When tetragonal CsCu2S2 (space group I4/mmm) is calculated with DFT (r2SCAN), the V/N is 21.7 Å³ per atom.